Calculated properties

With DFT (LDA), we obtain for La,Ta-codoped polar orthorhombic Hf0.5Zr0.5O2 (Pca2₁) with 6.25% La and 6.25% Ta on the cation sites ((001) film with ε_xx = ε_yy = 0% in the film plane, one Hf14Zr14La2Ta2O64 SQS supercell, homogeneous reversal via space group Pbcm, O atoms traversing the cation planes) (remark: the same calculation in r2SCAN+rVV10 missed its lab check; real films switch at far lower fields) a homogeneous-switching coercive field from the path's steepest slope, forward of 17.0 MV/cm and an intrinsic coercive field from max. dE/dP along the path, backward switching of 16.7 MV/cm.
Calculations on the reaction Hf* + 4 F* + 2 Htfac(g) → Hf vacancy + HfF2(tfac)2(g) + 2 HF(g) (tfac = trifluoroacetylacetonate) at a top Hf atom (originally bonded to 6 F) on HfF4(100) (1.52 nm² cell) with HSE06-D3(BJ)//r2SCAN+rVV10 (remark: r2SCAN+rVV10 missed its lab check on which materials etch) yield a ΔE_rxn per atom removed (overall reaction) of 2.74 eV.
Calculations on BaZrO3 (perovskite, 8 f.u.) with 1 Mg-for-Zr and 1 W-for-Zr substitutions (lowest-energy ordering found, zero-stress cell, space group C2/m, pseudocubic lattice parameters a ≤ b ≤ c, single domain at 0 K under fixed strain) with r2SCAN+rVV10 with PBEsol's Born charges and ε∞ (remark: this method missed its lab check; its symmetry isn't settled) yield a Tr(ε_static)/3 of 86.9, a static ε_r (E ∥ a) of 108, a static dielectric tensor component ε_bb of 108 and a static dielectric tensor component ε_cc of 44.0.
Calculations on a Cl atom (in Cl3Mo; bonded to Mo) of the adsorbed product of the step MoCl4* → MoCl3* + Cl* (earlier: MoCl5 dissociates at its bond to Cl) on clean Ir(111) surface (0.98 nm⁻² coverage) with r2SCAN ΔSCF on r2SCAN+rVV10 geometries (remark: its lab check passed, but had no case like this; the product may have lower forms; a charge-transfer final state, so the main line may lie higher) yield a BE(Cl 2p3/2) relative to the Fermi edge with single-line experimental calibration of 197.37 eV.
With r2SCAN on r2SCAN+rVV10 geometries, we obtain for a C atom (in C5H9N2, which has no bond to the surface; bonded to 3 H and N; C-N 1.45 Å) of reacted 1,3-dimethylimidazol-2-ylidene (turned into C5H9N2 (with H from the slab, with no bond to the surface)) on amorphous SiO2 with 2.1 OSiMe3 and 2.1 OH per nm² (coverage 0.69 per nm²) (remark: one small patch, and a learned potential made the glass; the surface is metastable, as it has a lower form; other products may be lower) a ground-state q_Bader(C) of 0.35 e, an atoms-in-molecules (AIM) charge on C with the core vacancy present and its charge counted of -0.75 e and a number of electrons gained by the adsorbate on core-hole formation from Bader analysis, which overestimates the charge transfer of 0.08.
With DFT-PBEsol, we obtain for the band of the bend of CH bonded to two C and Ru (mixed with the C-C stretch of CH bonded to two C and Ru; the highest in wavenumber of 6 such; 2 modes per cell) at the reacting site after the step O-H* + RuCp2 → O-Ru(C5H5)* + CpH on hydroxylated (-111) surface of monoclinic HfO2 with 2.3 terminal OH/nm² and 2.3 bridging OH/nm² (cell covering 1.3 square nanometres) (remark: not checked against measurements; the product may have lower forms; rough, from few k-points) a sum of the two in-plane components of the infrared intensity per cell of 9.0 km/mol.
Calculations on an O atom (bonded to 1 H at 0.97 Å, 1 Si at 1.73 Å and 1 Al at 1.93 Å; bonded to the added H; 0.8 Å into the amorphous Al2O3 from the interface at the Si face (0001) of 4H-SiC) at interstitial H (charge +1; 1.2 Å into the amorphous Al2O3 from the interface at the Si face (0001) of 4H-SiC) in a stack of Al2O3 on 4H-SiC(0001) with r2SCAN ΔSCF on HSE06 geometries (remark: atoms' shifts narrowly missed their lab check; one small model of the interface) yield a ΔBE (O 1s, same atom, with defect minus without) of 3.70 eV.
Calculations on a neutral Y atom on Al's site in H-covered AlN(000-1) (H on three top atoms in four, 1.00 nm² cell) with r2SCAN+rVV10 (remark: includes a rearrangement of the surface) yield a mean length of the Y atom's bonds to the host (in the fourth atomic layer) of 2.29 Å.
Calculations on the reaction CH3OH* → CH2OH* + H* on Ru(10-15) precovered with 2.2 TMM per nm² (1.35 nm² cell, tmm: trimethylenemethane) with optB88-vdW//rev-vdW-DF2 (remark: the same calculation in rev-vdW-DF2 missed its lab check on clean surfaces' barriers; the layer has a lower arrangement that the search missed; the barrier may be far too high, as the path may not begin at the reactant's lowest pose; counts from the reactant's rearranged layer; the top may be too high, as its layer is in a higher form than the reactant's; the search may have missed a lower arrangement of the layer) yield a TS energy shift, covered minus clean surface, gas-referenced of 0.38 eV.
Calculations on acetylacetone (enol) adsorbed on GaAs(100)-(2×2), ending in As dimers with one H each (coverage 0.78 per nm², intact) with r2SCAN+rVV10 (remark: not checked against measurements) yield an adsorption energy E_ads (negative = exothermic) of -0.63 eV.
Calculations on gaseous Mg(SiH3)Cl (name: chloro(silyl)magnesium) with binary-encounter-Bethe (BEB) theory on G0W0 levels//ωB97X-D3(BJ) (remark: not checked against measurements) yield a Maxwellian-averaged ionization rate coefficient at an electron temperature of 2 eV of 4.2e-16 m³/s, a Maxwellian-averaged ionization rate coefficient at an electron temperature of 3 eV of 3.4e-15 m³/s, a Maxwellian-averaged ionization rate coefficient at an electron temperature of 5 eV of 2.1e-14 m³/s and a Maxwellian-averaged ionization rate coefficient at an electron temperature of 10 eV of 9.7e-14 m³/s.
With r2SCAN-D4//ωB97X-D3(BJ), we obtain for the vapor-phase conversion of SiF4 and SiH(CH3)3 into SiHF3 and SiF(CH3)3 by exchange of ligands (remark: not checked against measurements) a Δ_rH(298 K) of -9.3 kJ/mol.
With HSE06 on r2SCAN geometries, we obtain for a Zn atom (bonded to 4 O at 1.88 to 2.03 Å) in amorphous In-Ga-Zn oxide (In:Ga:Zn = 5:1:6) (defect-free, quenched sample 7) (remark: such values missed their lab check; a learned potential made the glass; the sign means little, as η is near 1) a ⁶⁷Zn NMR quadrupolar coupling parameter C_Q of 14.3 MHz.
With RPBE, we obtain for the Σ17 (530)[001] symmetric tilt boundary in bcc tungsten containing boron impurities (areal solute density 1.14 atoms/nm²) (remark: the same calculation in r2SCAN missed its lab check) an E_seg at the most stable site (reference: most stable site in bulk W, negative = bound) of -3.60 eV.
With HSE06 on r2SCAN geometries, we obtain for an O atom (bonded to 3 In and 1 Ga; 3.02 Å from the defect) at an O vacancy with one H 2.3 Å away (charge -1; as H on metal; the missing O was bonded to 1 In, 1 Ga and 1 Zn; the metals nearest to the vacant site are Ga at 1.6 Å, In at 1.8 Å, Zn at 2.6 Å, Zn at 2.9 Å and Ga at 3.4 Å) in a-InGaZnO (In:Ga:Zn = 2:1:1) (remark: such values missed their lab check; a learned potential made the glass; metals trap two of the electrons, and in HSE06 such forms are almost never as stable as charge +1) a nuclear quadrupole coupling constant C_Q of ¹⁷O of 1.77 MHz.
Calculations on K replacing Ga in hexagonal gallium mononitride (charge 0, spin 1, about Cs symmetry, nucleus: K with 5 N at 2.35 to 3.05 Å, part of the defect, 2.35 Å from the atom with the most spin) with PBEsol on HSE06 geometries (remark: the sign means little, as η is near 1) yield a ³⁹K quadrupole coupling χ = eQV_zz/h of 2.54 MHz.
Calculations on an O atom (bonded to 4 In; 3.15 Å from the defect) at interstitial H (charge -1; as H on metal; nearest metals In at 1.7 Å, In at 3.1 Å, In at 3.1 Å, In at 3.2 Å and In at 3.5 Å) in amorphous In2O3 with LAK on r2SCAN geometries (remark: such values missed their lab check; a learned potential made the glass; usually not the lowest form at this charge; includes a lasting rearrangement of the glass) yield a nuclear quadrupole coupling constant C_Q of ¹⁷O of -1.43 MHz.
With rev-vdW-DF2, we obtain for a single Au adatom on Si(111), with one F on each top Si atom (remark: the same calculation in r2SCAN+rVV10 missed its lab check on metal adatoms; the adatom is metastable, as it's lower once it enters or rearranges the surface; an idealized termination) a ΔE_ads from the free atom (negative = exothermic) of -0.950 eV.
With DFT (r2SCAN), we obtain for Zn replacing vanadium in vanadium aluminium carbide (#194) (remark: not checked against measurements) a solution energy of Zn relative to bulk Zn and bulk V of 2.68 eV.
Calculations on the intermediate in the aqueous cleavage of the Si-O bond of SiH(GeH3)2-OH (a cluster model of SiGe) by OH⁻ (3 further explicit waters, etchant at 1 mol/L, associative path; at this point: adduct) with B3LYP-D4/C-PCM yield a length of the Si–O bond to the leaving group of 1.736 angstrom.
Calculations on the reaction N-SiHCl2* + NH2 → N-SiHCl(NH2)* + Cl (ligand's substitution by a radical; following N-H* + SiHCl3 → N-SiHCl2* + HCl; the grafted Si is bonded to one NH of the surface) on β-Si3N4(0001) with mixed NH2 (6.0 per nm²) and NH (6.0 per nm²) termination (cell cross-section 1.50 nm² parallel to the surface) with r2SCAN+rVV10 (remark: not checked against measurements; an electron probably moves on adsorption; the surface has already gained unpaired spins) yield an E_ads of the unreacted molecule (negative = bound) of -1.02 eV.
Calculations on a defect pair of Cl replacing O and the O self-interstitial in α-aluminium oxide (#167) (charge 0, spin 1/2, about C1 symmetry, nucleus: O with 3 Al at 1.84 to 1.95 Å and 1 O at 1.86 Å, part of the defect and with the most spin) with PBEsol on HSE06 geometries (remark: this charge is never the stable one) yield a ¹⁷O A_iso of -47.5 MHz, an anisotropic ¹⁷O hyperfine coupling constant b (A∥ = a + 2b) of -78.6 MHz, a ¹⁷O quadrupolar coupling constant C_Q of -5.36 MHz and a N↑ − N↓ in the atom's Voronoi cell of 0.454 electrons.
With BEEF-vdW on rescaled rev-vdW-DF2 geometries, we obtain for a single Mg_Sc defect 2.6 Å beneath the Sc-terminated ScSi(010) surface (unit-cell axes c < a < b) (remark: the same calculation in rev-vdW-DF2 missed its lab check on pure metals; run without spin, though it may be magnetic) a substitutional energy of Mg at the Sc site (μ_Mg and μ_Sc from the pure solids) of 1.75 eV.
With TASK, we obtain for an O vacancy with added 2 F near the interface of SiO2 on the polar faces of 4H-SiC (d = 0.7 Å into a-SiO2 from interface 2, 4H-SiC(000-1) C face / a-SiO2) (remark: one site in one model; a metastable level in HSE06; its depth differs with its charge; the same calculation in HSE06 missed its lab check) a Fermi level above the 4H-SiC VBM at which charge states 0 and -1 have equal formation energy of 2.16 eV and a Fermi level above the 4H-SiC VBM at which charge states -1 and -2 have equal formation energy of 2.12 eV.
With r2SCAN+rVV10, we obtain for one Xe atom in amorphous TiSi2O6 (at one cell's bottleneck, in a ring of 2 Ti, 4 Si and 6 O atoms, centred 1.86 Å from the nearest atom of the undisturbed glass, closest contact Xe to O 2.79 Å) (remark: a learned potential made the glass) a diffusion jump length λ of 6.4 angstrom, a greatest start-to-end displacement of an atom of the glass matrix in the activated hop of 0.8 angstrom, an E_m of that single hop from its higher-energy site (coarser settings) of 1.51 eV and a barrier height of that single hop above the lower of its two minima, at coarser numerical settings of 3.41 eV.
With HSE06 on r2SCAN geometries, we obtain for an O atom (bonded to 1 Ga and 3 Zn; 2.78 Å from the defect) at interstitial H (charge -1; as H on metal; nearest metals Zn at 1.7 Å, Zn at 1.8 Å, Zn at 1.9 Å, Zn at 2.4 Å and Ga at 3.1 Å) in a-InGaZnO (In:Ga:Zn = 1:3:6) (remark: such values missed their lab check; a learned potential made the glass; usually not the lowest form at this charge; includes a lasting rearrangement of the glass) a nuclear quadrupole coupling constant C_Q of ¹⁷O of -3.27 MHz.
Calculations on solid Gd(C5HMe4)3 (C5HMe4 has SMILES Cc1c(C)c(C)[cH-]c1C) (molecular crystal, space group R-3, 2 formula units per primitive cell, hypothetical packing copied from the Y analogue) with rev-vdW-DF2 (remark: this method missed its lab check on differences between like compounds; melting and decomposition are ignored; this method overstates metal-organics' vapor pressures, on average over tenfold; this functional's sublimation energies depend on the pseudopotentials) yield a log10 VP (Pa, 25 °C) of -8.8, a log10 VP (Pa, 200 °C) of 0.8, a log10 VP (Pa, 250 °C) of 2.4, a log10 VP (Pa, 300 °C) of 3.6 and a sublimation temperature at 1 Torr vapor pressure of 515 K.
With r2SCAN molecular dynamics, we obtain for the recoil ejection of Ag from the surface of clean Ag(100) surface (3.781 eV of kinetic energy imparted along the outward normal to the outermost Ag, bound to the surface by 8 Ag–Ag bonds, 1.33 nm² supercell at 0 K, one MD run) a normal component of the Ag kinetic energy after 22.18 fs of 3.44 eV, a normal component of the Ag kinetic energy after 40.82 fs of 2.98 eV, a normal component of the Ag kinetic energy after 65.33 fs of 2.36 eV, a normal component of the Ag kinetic energy after 93.27 fs of 1.74 eV, a normal component of the Ag kinetic energy after 120.41 fs of 1.27 eV and a normal component of the Ag kinetic energy after 156.38 fs of 0.83 eV.
With DFT (r2SCAN), we obtain for N diffusion along the Σ3 (110) twist grain boundary in bcc Mo (remark: this method missed its lab check) a Q = E_f + E_m along [1-12] (E_f = 0 if no defect must form) of 1.66 eV, a Q = E_f + E_m along [1-1-1] (E_f = 0 if no defect must form) of 1.69 eV, an activation energy in the easiest direction minus the bulk value of 0.87 eV and an activation energy in the easiest direction minus the bulk value, plus the segregation energy of -0.50 eV.
Calculations on the nearest metal to an H on metal at an O vacancy holding two H (charge +2) in amorphous InZnO_x (In/Zn = 1/3) with HSE06 ΔSCF on r2SCAN geometries (remark: not checked against measurements; a learned potential made the glass; without the cell's charged background, about 0.2 eV higher per unit of positive charge) yield a Zn 2p core-level shift (CLS) averaged over 5 Zn sites and referenced to the mean Zn binding energy in the defect-free film of 0.54 eV, a Zn 2p CLS (min. of 5 Zn sites, site BE minus average Zn BE in the defect-free film) of 0.25 eV and a highest Zn 2p core-level shift among 5 Zn sites, relative to the mean Zn 2p binding energy of the defect-free film of 0.93 eV.
Calculations on 2H-stacked WSe2 (P63/mmc) in which fluorine substitutes for 1% of the selenium atoms (impurity density 3.2×10²⁰ cm⁻³) (bulk van der Waals crystal, ordered neutral dopants, lattice fixed at undoped-host r2SCAN+rVV10 values, m (Cs) site, without spin-orbit coupling) with TASK on r2SCAN+rVV10 geometries (remark: not checked against measurements; another form is close in energy, and other methods may prefer it; other states lie between the host-like edges) yield a calculated ΔE_g on doping (host-like band edges) of 0.003 eV.
With PBE0-D3(BJ)/SMD//B3LYP-D4, we obtain for Si–N bond cleavage by F⁻ in the silicon nitride cluster model SiF3-NHSiH3 in aqueous solution (explicit solvation by 4 further H2O, 1 mol dm⁻³ etchant, by an associative mechanism) (remark: this method missed its lab check) an Int3 adduct free energy vs. free reactants (25 °C) of -46.4 kJ/mol, a ΔG(TS4) vs. separated reactants (Si–N cleavage, 25 °C) of -26.5 kJ/mol and a ΔG of the product complex vs. separated reactants (25 °C) of -46.2 kJ/mol.